Simulation summary

Si24Se47S in P1 by HSE06 -> calculated energy band gap 2.4 eV
ZrPdAl2 in Cmcm by r²SCAN -> incompressibility 137 GPa
Y5ZrN6 in C2/m by r²SCAN -> incompressibility 185 GPa
iron disilicide in Cmce, non-spin-polarized by r2SCAN+rVV10 -> mass per unit volume 5.10 g/cm^3, cohesive energy per atom 5.16 eV/atom [experiment: FeSi2 (Cmce): density = 4.75 g/cm³ (pycnometry)]
arsenic(III) acetate in R3c by r²SCAN -> total magnetic moment per atom 0.0 Bohr magnetons per atom
HfMn3 in P3m1 by PBEsol -> total magnetic moment per atom 0.0 Bohr magnetons per atom
G-phase Ti6Ni16Si7, (111) slab, non-spin-polarized by r²SCAN -> surface energy γ 2.5 J m⁻²
FeZrF6 in R-3 by r2SCAN+rVV10 -> incompressibility 22 GPa
CuMg2InSe4 in Cm by HSE06 with spin-orbit coupling where it matters, averaged at 300 K, over all directions -> HSE06 mean hole effective mass m_h* 0.79 m₀
Ca3Ga2P4 in C2/c by DD-r2SCANH with spin-orbit coupling -> calculated energy band gap 1.9 eV
barium hexafluoroplumbate(IV) in R-3m by r²SCAN -> mass per unit volume 6.00 g/cm^3, E_compound − E_competing phases 12 meV per atom, cohesive energy per atom 4.22 eV/atom
rutile germanium(IV) oxide in P42/mnm by r2SCAN+U -> incompressibility 252 GPa [experiment: bulk modulus = 259 GPa (tetragonal)]